Computed values

- γ-InSe (R3m) doped with Si on 3.12% of the In sites (5.3×10²⁰ cm⁻³), no SOC, bulk layered, periodic neutral dopants at the undoped r2SCAN+rVV10 lattice constants, 3m site beside 3 Se and 1 In, upper half of the layer in z: TASK on r2SCAN+rVV10 geometries (remark: not checked against measurements; another form is close in energy, and other methods may prefer it) scattering potential of the dopant for conduction electrons (product of cell volume and r.m.s. matrix element, wave vector change 0.94 Å⁻¹, 0.76 eV from the band edge) 12 eV Å³
- clean CaO(100), top Ca atom (originally bonded to 5 O) carrying 1 OCH3 (the surface has 1 H on its O atoms), surface area of 1.37 nm² per cell: r2SCAN+rVV10 net Bader charge on the Ca atom 1.56 e, sum of the Bader charges of the ligands -0.81 e, Δz(Ca), outward positive 0.14 Å, minimum bond length of the Ca atom to the surface 2.33 Å, number of unbroken bonds between the Ca atom and the surface 5